trigonal W$_{2}$Be$_{2}$SiC$_{4}$ [P3m1] by HSE06 => formation energy 0.0 eV per atom
WC-type zirconium monosulfide by r2SCAN+rVV10 => formation energy -1.9 eV per atom
orthorhombic BaSr$_{4}$Ti$_{8}$Sn$_{3}$O$_{24}$ [Pmmm] by r²SCAN => formation energy -3.0 eV per atom
triclinic iron tetranitride [P$\bar{1}$] by r²SCAN => formation energy 0.5 eV per atom